We ran r2SCAN meta-GGA on Al3Cu2Ti3 (P3m1) and found that its calculated E_g is 0.00 eV.
We ran PET-OMat-S (machine-learned potential) on K3P (P63/mmc) (+2.4% biaxial strain in the (0001) plane) and found that its atomic volume is 37.8 Å³/atom.
We ran SCAN+rVV10 on Ni2ZrP2 (P-3m1) and found that its calculated E_g is 0.00 eV.
When Al2PAs (P-4m2) (at 2 GPa) is calculated with r2SCAN meta-GGA, the calculated E_g is 1.53 eV.